{"compound": "orthorhombic ScRuAl₄", "space_group": "Pmma, #51", "method": "DFT-r2SCAN", "unscreened plasma energy of free electrons [eV]": 3.88, "least unscreened plasma energy over polarisations [eV]": 3.37, "lowest plasmon [eV]": 16.50, "plasmonic quality −ε1/ε2 at 633 nm": 0.10, "sunlight absorbed by an opaque piece [%]": 44, "daylight through a 10 nm film [%]": 23}
{"compound": "Ti3Nb3Al2", "space_group": "Pmmm", "method": "DFT-r2SCAN", "unscreened plasma energy of free electrons [eV]": 3.37, "least unscreened plasma energy over polarisations [eV]": 2.50, "lowest plasmon [eV]": 17.86, "sunlight absorbed by an opaque piece [%]": 39, "daylight through a 10 nm film [%]": 17, "width of hyperbolic range [eV]": 0.00}
{"compound": "tetragonal LaNi₂Si₂", "space_group": "P4/nmm, #129", "method": "DFT-r2SCAN", "unscreened plasma energy of free electrons [eV]": 4.35, "least unscreened plasma energy over polarisations [eV]": 2.90, "lowest plasmon [eV]": 15.42, "sunlight absorbed by an opaque piece [%]": 44, "daylight through a 10 nm film [%]": 34, "width of hyperbolic range [eV]": 0.00}
{"compound": "tetragonal Ta₆MoPd", "space_group": "I4/mmm, #139", "method": "DFT-r2SCAN", "unscreened plasma energy of free electrons [eV]": 4.65, "least unscreened plasma energy over polarisations [eV]": 3.98, "lowest plasmon [eV]": 21.68, "plasmonic quality −ε1/ε2 at 633 nm": 0.21, "sunlight absorbed by an opaque piece [%]": 35, "daylight through a 10 nm film [%]": 18}
{"compound": "VCoRuZn", "space_group": "F-43m", "method": "DFT-r2SCAN", "unscreened plasma energy of free electrons [eV]": 1.90, "lowest plasmon [eV]": 16.15, "sunlight absorbed by an opaque piece [%]": 37, "daylight through a 10 nm film [%]": 8, "mean interband ε2 from 800 to 2500 nm": 39}
{"compound": "rhombohedral AgNiF₂", "space_group": "R3̄m, #166", "method": "r²SCAN+U+rVV10", "unscreened plasma energy of free electrons [eV]": 4.15, "least unscreened plasma energy over polarisations [eV]": 0.17, "lowest plasmon [eV]": 2.68, "interband onset [eV]": 0.54, "width of clear window above plasmon [eV]": 0.32, "plasmonic quality −ε1/ε2 at 633 nm": 2.9}
{"compound": "rhombohedral La₂Mg₃Al", "space_group": "R3̄m, #166", "method": "DFT-r2SCAN", "unscreened plasma energy of free electrons [eV]": 3.74, "least unscreened plasma energy over polarisations [eV]": 3.29, "lowest plasmon [eV]": 11.39, "plasmonic quality −ε1/ε2 at 633 nm": 0.51, "sunlight absorbed by an opaque piece [%]": 34, "daylight through a 10 nm film [%]": 23}
{"compound": "Ti3AlO", "space_group": "Pm-3m", "method": "DFT-r2SCAN", "unscreened plasma energy of free electrons [eV]": 3.38, "lowest plasmon [eV]": 8.66, "sunlight absorbed by an opaque piece [%]": 45, "daylight through a 10 nm film [%]": 17, "mean interband ε2 from 800 to 2500 nm": 29}
{"compound": "TaNbPd4", "space_group": "Pmmm", "method": "DFT-r2SCAN", "unscreened plasma energy of free electrons [eV]": 5.61, "least unscreened plasma energy over polarisations [eV]": 4.00, "lowest plasmon [eV]": 10.64, "sunlight absorbed by an opaque piece [%]": 42, "daylight through a 10 nm film [%]": 21, "width of hyperbolic range [eV]": 0.00}
{"compound": "orthorhombic Hf₄PdN₂", "space_group": "Cmcm, #63", "method": "DFT-r2SCAN", "unscreened plasma energy of free electrons [eV]": 3.37, "least unscreened plasma energy over polarisations [eV]": 1.99, "lowest plasmon [eV]": 16.20, "sunlight absorbed by an opaque piece [%]": 47, "daylight through a 10 nm film [%]": 32, "width of hyperbolic range [eV]": 0.00}
{"compound": "tetragonal La₂NiPd₃Sn₄", "space_group": "P4̄m2, #115", "method": "DFT-r2SCAN", "unscreened plasma energy of free electrons [eV]": 4.53, "least unscreened plasma energy over polarisations [eV]": 3.67, "lowest plasmon [eV]": 12.47, "plasmonic quality −ε1/ε2 at 633 nm": 0.36, "sunlight absorbed by an opaque piece [%]": 43, "daylight through a 10 nm film [%]": 39}
{"compound": "cubic Hf₆Ni₁₆Si₇", "space_group": "Fm3̄m, #225", "method": "DFT-r2SCAN", "unscreened plasma energy of free electrons [eV]": 2.10, "lowest plasmon [eV]": 19.31, "sunlight absorbed by an opaque piece [%]": 43, "daylight through a 10 nm film [%]": 21, "mean interband ε2 from 800 to 2500 nm": 43}
{"compound": "cubic Ti₂CuZn", "space_group": "Fm3̄m, #225", "method": "DFT-r2SCAN", "unscreened plasma energy of free electrons [eV]": 3.96, "lowest plasmon [eV]": 14.37, "sunlight absorbed by an opaque piece [%]": 47, "daylight through a 10 nm film [%]": 25, "mean interband ε2 from 800 to 2500 nm": 23}
{"compound": "SrMgPdZn2", "space_group": "Imm2", "method": "DFT-r2SCAN", "unscreened plasma energy of free electrons [eV]": 5.38, "least unscreened plasma energy over polarisations [eV]": 4.88, "lowest plasmon [eV]": 10.32, "plasmonic quality −ε1/ε2 at 633 nm": 1.6, "sunlight absorbed by an opaque piece [%]": 24, "daylight through a 10 nm film [%]": 37}
{"compound": "tetragonal La₂Cu₃InAl₄", "space_group": "P4̄m2, #115", "method": "DFT-r2SCAN", "unscreened plasma energy of free electrons [eV]": 4.48, "least unscreened plasma energy over polarisations [eV]": 3.30, "lowest plasmon [eV]": 13.08, "sunlight absorbed by an opaque piece [%]": 42, "daylight through a 10 nm film [%]": 23, "width of hyperbolic range [eV]": 0.00}
{"compound": "orthorhombic Mg₁₄NiSn", "space_group": "Amm2, #38", "method": "DFT-r2SCAN", "unscreened plasma energy of free electrons [eV]": 4.59, "least unscreened plasma energy over polarisations [eV]": 4.52, "lowest plasmon [eV]": 11.56, "plasmonic quality −ε1/ε2 at 633 nm": 1.6, "sunlight absorbed by an opaque piece [%]": 17, "daylight through a 10 nm film [%]": 18}
{"compound": "tetragonal Fe₅Co₃", "space_group": "I4/mmm, #139", "method": "DFT-r2SCAN", "unscreened plasma energy of free electrons [eV]": 5.73, "least unscreened plasma energy over polarisations [eV]": 5.60, "lowest plasmon [eV]": 6.97, "plasmonic quality −ε1/ε2 at 633 nm": 0.03, "sunlight absorbed by an opaque piece [%]": 38, "daylight through a 10 nm film [%]": 23}
{"compound": "tetragonal La₂ScSnC", "space_group": "P4/mmm, #123", "method": "DFT-r2SCAN", "unscreened plasma energy of free electrons [eV]": 2.81, "least unscreened plasma energy over polarisations [eV]": 2.69, "lowest plasmon [eV]": 12.72, "sunlight absorbed by an opaque piece [%]": 53, "daylight through a 10 nm film [%]": 29, "width of hyperbolic range [eV]": 0.00}
{"compound": "LaPd2Zn10", "space_group": "Fmmm", "method": "DFT-r2SCAN", "unscreened plasma energy of free electrons [eV]": 5.10, "least unscreened plasma energy over polarisations [eV]": 4.77, "lowest plasmon [eV]": 11.98, "plasmonic quality −ε1/ε2 at 633 nm": 0.71, "sunlight absorbed by an opaque piece [%]": 27, "daylight through a 10 nm film [%]": 24}
{"compound": "PdPt2Ag6", "space_group": "C2/m", "method": "DFT-r2SCAN", "unscreened plasma energy of free electrons [eV]": 5.46, "least unscreened plasma energy over polarisations [eV]": 5.12, "plasmonic quality −ε1/ε2 at 633 nm": 0.23, "sunlight absorbed by an opaque piece [%]": 35, "daylight through a 10 nm film [%]": 27, "width of hyperbolic range [eV]": 0.00}
{"compound": "ScTaIr2", "space_group": "Pm", "method": "DFT-r2SCAN", "unscreened plasma energy of free electrons [eV]": 4.61, "least unscreened plasma energy over polarisations [eV]": 3.95, "lowest plasmon [eV]": 14.16, "sunlight absorbed by an opaque piece [%]": 42, "daylight through a 10 nm film [%]": 21, "width of hyperbolic range [eV]": 0.00}
{"compound": "orthorhombic Y₆Ir₂Ga", "space_group": "Immm, #71", "method": "DFT-r2SCAN", "unscreened plasma energy of free electrons [eV]": 1.65, "least unscreened plasma energy over polarisations [eV]": 1.57, "lowest plasmon [eV]": 13.07, "plasmonic quality −ε1/ε2 at 633 nm": 0.05, "sunlight absorbed by an opaque piece [%]": 44, "daylight through a 10 nm film [%]": 24}
{"compound": "orthorhombic V₂IrB₂", "space_group": "Pnnm, #58", "method": "DFT-r2SCAN", "unscreened plasma energy of free electrons [eV]": 3.44, "least unscreened plasma energy over polarisations [eV]": 2.73, "plasmonic quality −ε1/ε2 at 633 nm": 0.04, "sunlight absorbed by an opaque piece [%]": 38, "daylight through a 10 nm film [%]": 19, "width of hyperbolic range [eV]": 0.00}
{"compound": "rhombohedral CaMgAg₄Al₂", "space_group": "R3̄m, #166", "method": "DFT-r2SCAN", "unscreened plasma energy of free electrons [eV]": 6.58, "least unscreened plasma energy over polarisations [eV]": 5.75, "lowest plasmon [eV]": 8.66, "plasmonic quality −ε1/ε2 at 633 nm": 1.3, "sunlight absorbed by an opaque piece [%]": 26, "daylight through a 10 nm film [%]": 37}
{"compound": "Y3Pd2Ga3Ge", "space_group": "P-62m", "method": "DFT-r2SCAN", "unscreened plasma energy of free electrons [eV]": 3.32, "least unscreened plasma energy over polarisations [eV]": 2.85, "lowest plasmon [eV]": 13.81, "plasmonic quality −ε1/ε2 at 633 nm": 0.19, "sunlight absorbed by an opaque piece [%]": 41, "daylight through a 10 nm film [%]": 23}
{"compound": "YbPdGe2", "space_group": "Immm", "method": "DFT-r2SCAN", "unscreened plasma energy of free electrons [eV]": 2.82, "least unscreened plasma energy over polarisations [eV]": 1.91, "lowest plasmon [eV]": 15.37, "plasmonic quality −ε1/ε2 at 633 nm": 0.14, "sunlight absorbed by an opaque piece [%]": 43, "daylight through a 10 nm film [%]": 28}
{"compound": "orthorhombic ordered Sr₀.₅Ca₀.₅Ni", "space_group": "Amm2, #38", "method": "DFT-r2SCAN", "unscreened plasma energy of free electrons [eV]": 3.11, "least unscreened plasma energy over polarisations [eV]": 2.51, "lowest plasmon [eV]": 7.23, "plasmonic quality −ε1/ε2 at 633 nm": 0.04, "sunlight absorbed by an opaque piece [%]": 49, "daylight through a 10 nm film [%]": 31}
{"compound": "tetragonal YbAu₂", "space_group": "I4/mmm, #139", "method": "DFT-r2SCAN", "unscreened plasma energy of free electrons [eV]": 3.60, "lowest plasmon [eV]": 11.88, "plasmonic quality −ε1/ε2 at 633 nm": 0.02, "sunlight absorbed by an opaque piece [%]": 43, "daylight through a 10 nm film [%]": 26, "mean interband ε2 from 800 to 2500 nm": 22}
{"compound": "orthorhombic YZrSi₂", "space_group": "Pmc2₁, #26", "method": "DFT-r2SCAN", "unscreened plasma energy of free electrons [eV]": 3.13, "least unscreened plasma energy over polarisations [eV]": 2.34, "lowest plasmon [eV]": 16.45, "sunlight absorbed by an opaque piece [%]": 49, "daylight through a 10 nm film [%]": 29, "width of hyperbolic range [eV]": 0.00}
{"compound": "TaRuSi", "space_group": "Pnma", "method": "DFT-r2SCAN", "unscreened plasma energy of free electrons [eV]": 3.19, "least unscreened plasma energy over polarisations [eV]": 2.59, "lowest plasmon [eV]": 22.64, "sunlight absorbed by an opaque piece [%]": 45, "daylight through a 10 nm film [%]": 18, "width of hyperbolic range [eV]": 0.00}
{"compound": "YbFe2O4", "space_group": "C2/m", "method": "r²SCAN+U", "unscreened plasma energy of free electrons [eV]": 1.49, "least unscreened plasma energy over polarisations [eV]": 0.19, "lowest plasmon [eV]": 1.26, "width of clear window above plasmon [eV]": 0.30, "sunlight absorbed by an opaque piece [%]": 81, "daylight through a 10 nm film [%]": 87}
{"compound": "La4Sc", "space_group": "I4/mmm", "method": "DFT-r2SCAN", "unscreened plasma energy of free electrons [eV]": 3.36, "least unscreened plasma energy over polarisations [eV]": 2.35, "lowest plasmon [eV]": 9.78, "plasmonic quality −ε1/ε2 at 633 nm": 0.48, "sunlight absorbed by an opaque piece [%]": 34, "daylight through a 10 nm film [%]": 20}